Calculations on oxygen atoms inserted at random interstitial positions in dinickel silicide (space group Pnma, orthorhombic) (concentration of 6.2 per 100 host sites) with r2SCAN on PBEsol geometries yield a DOS at EF of 0.38 states/(eV atom).

With ωB97M-V//ωB97X-D3(BJ), we obtain for the gas-phase electron-impact dissociative ionization e + OsOF2 → OsF2⁺ + O + 2e (remark: not checked against measurements) a thermodynamic energy threshold E_thr at 0 K of 15.46 eV.

With RPBE//rev-vdW-DF2, we obtain for *BH3 → *BH2 + *H on (CH3)3CN*-precovered Mo(110), 2.9 (CH3)3CN* nm⁻² (simulation cell of 1.75 nm² in the surface plane) (remark: the barrier may be too high, as the path starts above the reactants' lowest state; any barrier to entering the layer is left out) an apparent activation energy relative to the gas-phase reactant of -1.75 eV.

Calculations on Rh on In's site in bixbyite In2O3 (space group Ia-3) (in its lowest form at each charge) with HSE06 (remark: the supercell may bias an open shell's anisotropy; not checked against measurements) yield a biaxial strain coefficient of the defect formation energy ((001) plane, tensile positive), lowest value over all orientations, charge state +2, Fermi energy at the valence-band edge of 15 meV/%, a max. slope of formation energy vs. (001) biaxial tensile strain across orientational variants of the defect, q = +2, EF = VBM of 62 meV/%, a dE_f/dε for uniaxial stress ∥ [110] (ε > 0 in tension, q = +2, EF = E_VBM, min. over orientations) of -6 meV/% and a maximum strain derivative of the defect formation energy over orientations, uniaxial tension along [110], charge state +2, Fermi level at the VBM of 48 meV/%.

With rev-vdW-DF2, we obtain for SiO adsorbed on Mo/Si-terminated tetragonal MoSi2(110) a ΔZPVE on adsorption of 0.05 eV, a net adsorbate charge (Bader partitioning of the electron density) of -0.88 e, a Δφ on adsorption at 1.25 nm² per adsorbate of 0.16 eV and a maximum harmonic vibrational wavenumber of the adsorbate of 569 cm⁻¹.

With LAK on r2SCAN geometries, we obtain for an O atom (bonded to 1 Ga and 3 Zn; 3.90 Å from the defect) at interstitial H (charge +1; as a hydroxyl; nearest metals Ga at 2.4 Å, In at 2.6 Å, In at 2.6 Å, Zn at 2.7 Å and Zn at 2.9 Å) in amorphous multicomponent oxide with In, Ga and Zn cations in a mole ratio of 1:3:6 (remark: such values missed their lab check; a learned potential made the glass) a ¹⁷O quadrupolar coupling constant C_Q of -1.14 MHz.

Calculations on a Ta atom occupying a Si lattice site in 4H-carborundum (space group P63mc, hexagonal) (at a cubic (k) Si lattice site, total spin moment 0 μB in the +1 charge state and 1 μB in the 0 charge state) with HSE06 (remark: from an extrapolated curve; such barriers missed their lab check, and real ones can be far lower) yield a classical thermal barrier for electron capture from the 1D configuration-coordinate model, starting charge state +1 of 0.08 eV.

With ωB97M-V//ωB97X-D3(BJ), we obtain for the gas-phase dissociation CdMe2⁺ → CdMe⁺ + CH3 (remark: not checked against measurements) a 0 K dissociation energy of 1.12 eV.

With r2SCAN+rVV10, we obtain for an O atom (in C5H9O2; bonded to C, and to Si of the surface; accepting an H bond from O) of reacted acetylacetone (enol) (turned into C5H9O2 (with H from the slab, on Si)) on (111) face of silicon whose topmost atoms each carry a single hydrogen atom (surface coverage 0.87 nm⁻²) (remark: other products may be lower) an O–C bond length of 1.46 Å, an adsorbate–surface O–Si bond length of 1.67 Å, a H···A hydrogen-bond length (accepted from O) of 1.82 Å and a vertical distance above the highest heavy atom of the adsorbate-free surface of 1.7 Å.

Calculations on the gas-phase reaction Ir(CH2CHCHCH2)Cp → Ir(CH2CHCHCH)Cp + H with a collision-limit estimate on PBE0-D3(BJ) with Lindemann falloff (remark: not checked against measurements) yield an upper bound on the rate constant as log10(k/s⁻¹), 300 °C, 100 Pa N2 of -19.2.

With ωB97M-V/SMD//B3LYP-D4, we obtain for the aqueous oxidation of the Ge-Ge bond of GeH2(GeH3)-GeH3 (a cluster model of germanium) by H2O2 with HCl (concerted oxidation pathway, 3 extra explicit waters, 1 mol L⁻¹ pre-associated etchant) (remark: this method missed its lab check; the change with temperature is unreliable; probably too high, as this functional overestimates saddles with a long O-O bond; ωB97M-V's barriers for Ge and SiGe are far above those from measured etch rates) a maximum Gibbs energy rise from the reactants or any minimum to a later transition state at 80 °C of 164.7 kJ/mol and a decadic logarithm of the Eyring–Polanyi rate per bond in s⁻¹ at 80 °C with the pre-formed etchant complex at 1 mol dm⁻³ of -11.5.

With ωB97M-V//ωB97X-D3(BJ), we obtain for the gas-phase dissociation SnCl(NMe2)2⁻ → SnCl(NMe2)⁻ + NMe2 (remark: not checked against measurements) a 0 K dissociation energy of 2.55 eV.

With B2GP-PLYP-D3(BJ)//ωB97X-D3(BJ), we obtain for the gas-phase dissociative electron attachment e⁻ + SiH3(hmds) → SiH3⁻ + hmds (hmds: bis(trimethylsilyl)amido) (remark: not checked against measurements) a thermodynamic energy threshold E_thr at 0 K of 3.39 eV.

With r2SCAN with HSE06 band edges, we obtain for a Li atom occupying a Zr lattice site in ferroelectric orthorhombic zirconium(IV) oxide (atoms exchanged with reservoirs of the pure elements) (remark: not checked against measurements) a defect formation energy at mid-gap of 6.85 eV and a ground-state defect charge for EF − EV = Eg/2 of -3 e.

Calculations on an In atom (bonded to 5 O; 3.80 Å from the defect) at an O vacancy holding one H (charge -1; as H on metal; the missing O was bonded to 1 In, 1 Ga and 2 Zn; nearest metals Ga at 1.9 Å, In at 2.2 Å, Zn at 2.2 Å, Zn at 2.7 Å and Zn at 3.6 Å) in amorphous InGaZnO4 (cooled at 270 K/ps) with r2SCAN (remark: not checked against measurements; a learned potential made the glass; it may ionize in a larger cell; metals trap two of the electrons, and in HSE06 such forms are almost never as stable as charge +1; without the cell's charged background, about 0.2 eV higher per unit of positive charge; with the core hole its sign may differ) yield an initial-state contribution to the In 1s binding energy shift from the average over In atoms in the defect-free film of 0.21 eV and an initial-state indium 1s core-electron binding energy minus that of the same atom without the defect of 0.15 eV.

Calculations on AlN (zinc blende, compensating vacancies: 2.08% of cation sites, 2.08% of N sites) (σ = 0, Al47N47 supercell) with r2SCAN+rVV10 yield a cell volume divided by the number of cation sites of 20.95 Å^3.

Calculations on polar orthorhombic (Pca21) ZrO2 with Ca on 6.25% of the cation sites and W on 6.25% of the cation sites (stress-free, one quasi-random Zr28Ca2W2O64 cell, single domain, axis 1 the long one and 3 along the polarization as counted from fluorite) with r2SCAN+rVV10 (remark: not checked against measurements) yield an elastic constant C44 of 82 GPa, an elastic constant C55 of 80 GPa and an elastic constant C66 of 115 GPa.

Calculations on RhSi thermal ALD with sequential [RhCl(CO)2]2 and SiH2I2 pulses on Si-terminated RhSi(011) (MnP-type cell with b < a < c) (doses: 10 Pa for 2 s then 100 Pa for 10 s, with 5 s purges) with a mean-field microkinetic model on r2SCAN+rVV10//rev-vdW-DF2 (worse than guessing on published processes) (remark: this model missed its lab check; growth from the precursor alone may be false; the model has no sink for the precursor's carbon, so any that stays limits growth; saturation is unsure, as dense layers rebuild the surface; no growth of RhSi; that may be false, as this functional puts deposition too far uphill; not yet steady) yield a net number of Rh atoms deposited per unit area per cycle at 200 °C of 0.0076 atoms/nm² and a net number of Si atoms deposited per unit area per cycle at 200 °C of 0.00 atoms/nm².

Calculations on a pair of neutral Na and Ge atoms in vacuum (lowest electronic state found, classical scattering, repulsive part of the potential, Na projectile on a stationary Ge target, lab-frame energy) with scalar-relativistic r2SCAN (remark: not checked against measurements) yield a Sn at 132 eV of 138 eV Å², a Sn at 395 eV of 245 eV Å², a Sn at 1317 eV of 393 eV Å² and a Sn at 3950 eV of 536 eV Å².

Calculations on a Na atom occupying a Zr lattice site in hafnium zirconate (space group Cmmm, orthorhombic) with DD-RSH-CAM yield a dNN(Na–O) at q = +1 of 2.13 Å, a sodium displacement from the lattice site in the +1 charge state of 0.16 Å, a dNN(Na–O) at q = 0 of 2.09 Å, a sodium displacement from the lattice site in the 0 charge state of 0.36 Å, a dNN(Na–O) at q = -2 of 2.24 Å and a sodium displacement from the lattice site in the -2 charge state of 0.08 Å.

With rev-vdW-DF2, we obtain for Al(C2H5)F on Al-terminated Al3Ta(110) a shortest Al–Ta bond length between adsorbate and surface of 2.69 Å, a minimum Al-Al bond length between adsorbate and surface of 2.79 Å, a shortest F–Al bond length between adsorbate and surface of 1.89 Å, an adsorbate Al–C bond length of 1.97 Å, a d_max(C-H) within the adsorbate of 1.11 Å and a d_C–C of the adsorbed species of 1.53 Å.

Calculations on a C atom occupying an O lattice site in m-hafnium(IV) oxide (O site in a shell of 3 Hf, mean radius 2.08 Å, charge states +4 and +3 with net moments of 0 μB and 1 μB respectively, the +3 state being metastable) with DD-r2SCAN (remark: it has rearranged away from the named sites; such barriers missed their lab check, and real ones can be far lower) yield an electron capture barrier from Marcus theory (initial charge state +4) of 0.62 eV.

With r2SCAN+rVV10//rev-vdW-DF2, we obtain for the dissociation step *RhCl(CO) → *RhCl + *CO on N/Rh(111) with 6.0 N atoms per nm² already on the surface (simulation cell of 1.01 nm² in the surface plane) (remark: this method puts whole depositions too far uphill; the layer has a lower arrangement that the search missed; the slab's lower magnetic state isn't used) a reaction energy E_rxn, non-interacting separate adsorbates of -0.10 eV.

With harmonic transition-state theory on RPBE//rev-vdW-DF2, we obtain for amidinate ligand loss from Al(CH3CH(CH2)CH3)2(Me-amd)* to give Al(CH3CH(CH2)CH3)2* and Me-amd* on Al/Ni-terminated NiAl(110) (Me-amd: N,N'-dimethylacetamidinate) (remark: the reactant is unbound in this method, so this means little) a log10 kf(200 °C) in s⁻¹ of 10.5, a log10 kf(300 °C) in s⁻¹ of 10.9 and a log10 kf(400 °C) in s⁻¹ of 11.2.

Calculations on the CH3CH(CH3)O/C54-TiSi2(131) adlayer (Si/Ti-terminated substrate, axes a < b < c) (simulation cell of 1.11 nm² in the surface plane) with rev-vdW-DF2 (remark: not checked against measurements) yield a mean energy of formation per adspecies at a surface density of 0.9 nm⁻², relative to CH4(g), H2O(g) and H2(g) of 0.16 eV, a mean energy of formation per adspecies at a surface density of 1.8 nm⁻², relative to CH4(g), H2O(g) and H2(g) of 0.13 eV, a mean energy of formation per adspecies at a surface density of 2.7 nm⁻², relative to CH4(g), H2O(g) and H2(g) of 0.10 eV, a mean energy of formation per adspecies at a surface density of 3.6 nm⁻², relative to CH4(g), H2O(g) and H2(g) of 0.28 eV, a mean energy of formation per adspecies at a surface density of 4.5 nm⁻², relative to CH4(g), H2O(g) and H2(g) of 0.49 eV and a mean energy of formation per adspecies at a surface density of 5.4 nm⁻², relative to CH4(g), H2O(g) and H2(g) of 0.83 eV.

Calculations on the F interstitial in 2H-molybdenum(IV) selenide (atoms exchanged with reservoirs of the pure elements) with r2SCAN+rVV10 with HSE06 band edges (remark: a lower state may be missing; not checked against measurements) yield a defect formation energy at mid-gap of -1.30 eV and a ground-state defect charge for EF − EV = Eg/2 of -1 e.

With r2SCAN, we obtain for an In atom (neighbours O at 2.11, 2.11, 2.11 and 2.17 Å; nearest metal Zn at 3.07 Å; 2.05 Å from the defect) with the most spin in its sphere at an O vacancy (charge +1; the missing O was bonded to 1 In, 1 Ga and 2 Zn; nearest metals Zn at 1.8 Å, In at 2.0 Å, Zn at 2.3 Å, Ga at 2.5 Å and Zn at 3.2 Å) in amorphous multicomponent oxide with In, Ga and Zn cations in a mole ratio of 1:1:2 (remark: not checked against measurements; a learned potential made the glass; it may ionize in a larger cell; this method's Ga and In couplings were 30 to 70% too small in two measured radicals; the isotropic part lacks core polarization; this form is never the stable one in HSE06) a ¹¹⁵In hyperfine tensor average (Axx + Ayy + Azz)/3 of 2302 MHz, a principal ¹¹⁵In hyperfine coupling constant of least magnitude of 2250 MHz, a ¹¹⁵In hyperfine coupling tensor principal component (intermediate in magnitude) of 2255 MHz and a strongest principal hyperfine coupling to the indium-115 nucleus of 2400 MHz.

With ωB97X-D3(BJ), we obtain for gaseous MgBr(OH) (name: bromo(hydroxo)magnesium) a net Hirshfeld charge on the Mg atom of 0.72 e, a net Hirshfeld charge on the Br atom of -0.34 e and a Hirshfeld partial charge of the OH fragment of -0.38 e.

With CCSD(T)//ωB97X-D3(BJ), we obtain for the gas-phase dissociative electron attachment e⁻ + TiHCl → TiH⁻ + Cl (remark: not checked against measurements) a thermodynamic energy threshold E_thr at 0 K of 4.18 eV.

With HSE06, we obtain for L12 Zn3Nb (cell and coordinates from the r²SCAN meta-GGA) a ballistic conductance per unit area across the (001) plane of 0.492 ×10¹⁵ S/m², a ballistic conductance per unit area across the (110) plane of 0.505 ×10¹⁵ S/m² and a ballistic conductance per unit area across the (111) plane of 0.481 ×10¹⁵ S/m².

With r2SCAN+rVV10, we obtain for a full inhibitor layer of iodoethane (bound by EtI → C2H4* + I* + ½ H2) on bare ruthenium(0001) (lateral cell area 1.57 nm², 2.5 molecules per square nanometre) (remark: the first product reacted further) a mean interatomic distance of the C-Ru bonds to the surface of 2.29 Å, a mean net Bader charge of the largest adsorbed fragment per molecule of -0.36 e and a change in the surface-normal dipole moment per cell compared with the uninhibited surface, positive if its positive end is on the vacuum side of 0.97 e Å.

With LAK on r2SCAN geometries, we obtain for an O atom (bonded to 1 In and 2 Ga; 2.03 Å from the defect) at an O vacancy (charge +2; the missing O was bonded to 1 In and 2 Ga; nearest metals Ga at 1.7 Å, Ga at 2.1 Å, In at 2.8 Å, Zn at 3.0 Å and Ga at 3.4 Å) in amorphous multicomponent oxide with In, Ga and Zn cations in a mole ratio of 1:4:1 (remark: such values missed their lab check; a learned potential made the glass) a ¹⁷O quadrupolar coupling constant C_Q of 4.37 MHz.